DFT results

## Ti3Cu4 (I4/mmm), +1% uniaxial strain along [001]
EAM (force field) results
remark: doubtful: it relaxed to a cell whose proportions differ from the given one's by over 8%
minimum optical phonon frequency ω_min at the Γ point (imaginary modes negative): 97.51 cm-1

## Fe₂RuOsSr₂Si₄ (C222)
MACE-MPA-0 (machine-learned potential) results
remark: not the ground state
minimum optical phonon frequency ω_min at the Γ point (imaginary modes negative): 87.29 cm-1

## RhPtAl2 (Cmmm)
HSEsol results
minimum optical phonon frequency ω_min at the Γ point (imaginary modes negative): 16.37 cm-1

## Cu₂STe (P4̄m2)
MACE-MPA-0 (machine-learned potential) results
minimum optical phonon frequency ω_min at the Γ point (imaginary modes negative): 74.14 cm-1

## TaNbCo3Cu (R3m)
HSE06 results
minimum optical phonon frequency ω_min at the Γ point (imaginary modes negative): -51.92 cm-1

## W2Mo (Cmcm)
HSE06 results
minimum optical phonon frequency ω_min at the Γ point (imaginary modes negative): 120.0 cm-1

## RbZnAuS2 (Cmme)
r2SCAN results
minimum optical phonon frequency ω_min at the Γ point (imaginary modes negative): 39.42 cm-1

## Ca2MgPd2 (Immm)
SevenNet-0 (machine-learned potential) results
minimum optical phonon frequency ω_min at the Γ point (imaginary modes negative): 92.59 cm-1

## ZrHfCN (Pmn2₁)
PET-MAD-S 1.6 (machine-learned potential) results
minimum optical phonon frequency ω_min at the Γ point (imaginary modes negative): 57.06 cm-1

## PdY₂Ge (Amm2)
r2SCAN results
minimum optical phonon frequency ω_min at the Γ point (imaginary modes negative): 91.89 cm-1

## OsOI₂ (Immm)
rVV10 results
minimum optical phonon frequency ω_min at the Γ point (imaginary modes negative): 59.32 cm-1

## Au₃Pd (I4/mmm)
MACE-MPA-0 (machine-learned potential) results
minimum optical phonon frequency ω_min at the Γ point (imaginary modes negative): 83.87 cm-1